First-principles data

Formula  System  Functional  Remark  ¹⁷O quadrupole coupling constant (C_Q) [MHz]
amorphous InGaZnO4 of low density (4.75 g/cm³)  O atom (bonded to 2 In and 1 Zn; 2.77 Å from the defect) at an O vacancy holding two H (charge 0; as two H on metals; the missing O was bonded to 2 In and 1 Ga; nearest metals Ga at 1.7 Å, In at 2.0 Å, In at 2.4 Å, Ga at 3.3 Å and Zn at 3.8 Å)  LAK on r²SCAN geometries  such values missed their lab check; a learned potential made the glass  4.36